DFT results

Within r2SCAN+rVV10, the reaction Ru(tmm)(CO)3 → C7H5O3Ru* + H* (by C-H scission; Ru(tmm)(CO)3 = tricarbonyl(trimethylenemethane)ruthenium) at a full inhibitor layer of acetone (bound by acetone → C3H5O* + ½ H2; 4.4 per nm²), less one molecule per cell, on bare Ru(0001) slab (surface cell area 1.57 nm²) (remark: an unconfirmed saddle; the inhibitors move aside, over an unknown barrier) is found to have a Bader charge of the reacting Ru atom at the transition state of 0.11 e, a Bader charge of the reacting C atom at the transition state of -0.35 e and a Bader charge of the reacting H atom at the transition state of -0.05 e.